Calculated properties

InAl2N3 in P3m1, +1.5% uniaxial deformation along [0001] / MACE-MPA-0 (machine-learned potential) / energy relative to the unstrained cell: 2.923 meV/atom / uniaxial stress, positive in tension: 5.142 GPa
ordered Ge0.25Si0.75 in P-4m2, +2.4% strain along the [100] axis, no transverse cell relaxation / r2SCAN-L / energy relative to the unstrained cell: 6.524 meV/atom / uniaxial stress, positive in tension: 4.171 GPa
Al3AsSb2 in I-4m2, +1.5% uniaxial deformation along [001] / r2SCAN+rVV10 / energy relative to the unstrained cell: 1.226 meV/atom / uniaxial stress, positive in tension: 0.988 GPa
fcc Ir in Fm-3m, -1.6% biaxial strain in the (111) plane / MEAM (force field) / energy relative to the unstrained cell: 19.94 meV/atom / mean in-plane stress, positive in tension: -14.72 GPa
CsCl-type iron monosilicide, (110)-plane biaxial strain: -2% / HSE06 / energy relative to the unstrained cell: 13.54 meV/atom / mean in-plane stress, positive in tension: -11.55 GPa
Ga5N2As2Sb in R3m, (0001)-plane biaxial strain: +1% / r²SCAN / energy relative to the unstrained cell: 1.978 meV/atom / mean in-plane stress, positive in tension: 1.650 GPa
Cd5SSe3Te in R3m, +1.2% uniaxial strain along [11-20] / r²SCAN / energy relative to the unstrained cell: 0.573 meV/atom / uniaxial stress, positive in tension: 0.519 GPa
barium aluminum niobate (Ba2AlNbO6) in Fm-3m, +1.2% uniaxial deformation along [111] / PBEsol / energy relative to the unstrained cell: 1.699 meV/atom / uniaxial stress, positive in tension: 3.613 GPa
ZnHfN2 in P3m1, +4.5% uniaxial deformation along [0001] / rMS-RPBEl / energy relative to the unstrained cell: 24.44 meV/atom / uniaxial stress, positive in tension: 13.83 GPa
GeSi2 in Imma, +1% uniaxial deformation along [010] / GFN1-xTB (tight binding) / energy relative to the unstrained cell: 0.791 meV/atom / uniaxial stress, positive in tension: 1.108 GPa
wurtzite zinc telluride, (10-10) plane strained biaxially by +1.5%, remaining dimensions unchanged / r2SCAN+D3(BJ) / energy relative to the unstrained cell: 4.705 meV/atom / mean in-plane stress, positive in tension: 1.733 GPa
molybdenum dinitride (MoN2) in P-6m2, (0001)-plane biaxial strain: -2% / OFR2 / energy relative to the unstrained cell: 16.45 meV/atom / mean in-plane stress, positive in tension: -13.96 GPa
K2NiF4-type dicalcium silicate in I4/mmm, [001]–[100] shear strain: +3% / rigid-ion Morse (force field) / energy relative to the unstrained cell: 2.492 meV/atom / shear stress: 2.418 GPa
NaCl-type barium oxide, (001)-plane biaxial strain: +2.4% / r²SCAN / energy relative to the unstrained cell: 10.01 meV/atom / mean in-plane stress, positive in tension: 2.946 GPa
GaAl2P2Sb in I-4m2, -3.6% uniaxial deformation along [001] / vdW-DF-cx / energy relative to the unstrained cell: 6.649 meV/atom / uniaxial stress, positive in tension: -2.389 GPa
ordered AlP0.75As0.25 in P-4m2, (001)-plane biaxial strain: -1% / GFN1-xTB (tight binding) / energy relative to the unstrained cell: 1.329 meV/atom / mean in-plane stress, positive in tension: -1.009 GPa
tantalum pentoxide (Ta2O5) in Cmmm, (001)-plane biaxial strain: +1% / LDA / energy relative to the unstrained cell: 5.115 meV/atom / mean in-plane stress, positive in tension: 5.922 GPa
Rb2TeO2F4 in I4/m, -1.6% uniaxial strain along [001] / MS-PBEl / energy relative to the unstrained cell: 0.463 meV/atom / uniaxial stress, positive in tension: -0.256 GPa
Ba3SrNb2O9 in P-3m1, (10-10) plane strained biaxially by -4.5%, remaining dimensions unchanged / r²SCAN / energy relative to the unstrained cell: 54.04 meV/atom / mean in-plane stress, positive in tension: -14.29 GPa
Sn3S4Se2 in C2/m, -4.5% strain along the [010] axis, no transverse cell relaxation / PET-MAD-S 1.6+D3(BJ) (machine-learned potential) / energy relative to the unstrained cell: 20.09 meV/atom / uniaxial stress, positive in tension: -6.307 GPa
TaMo5 in P2/m, -2% uniaxial deformation along [100] / CHGNet 0.3.0 (machine-learned potential) / energy relative to the unstrained cell: 2.004 meV/atom / uniaxial stress, positive in tension: -1.939 GPa
ordered MgS0.25Se0.75 in Pm-3m, -0.8% uniaxial deformation along [110] / optPBE-vdW / energy relative to the unstrained cell: 0.466 meV/atom / uniaxial stress, positive in tension: -0.906 GPa
Pb3SnS4 in Amm2, (001)-plane biaxial strain: +0.8% / optB86b-vdW / energy relative to the unstrained cell: 1.294 meV/atom / mean in-plane stress, positive in tension: 1.056 GPa
HfSn2O6 in P-31m, +2.4% uniaxial deformation along [0001] / r2SCAN+D3(BJ) / energy relative to the unstrained cell: 3.520 meV/atom / uniaxial stress, positive in tension: 3.972 GPa